{"formula": "Bi2 Mg1 O4(010) surface", "sg": "C2/m, monoclinic", "case": "8.4 Å film", "xc": "HSEsol", "ionization potential (IP) [eV]": 5.91}
{"formula": "BaMgAsF", "sg": "P4/nmm", "case": "(100) surface, 10.9 Å film", "xc": "DFT (r2SCAN)", "ionization potential (IP) [eV]": 3.83}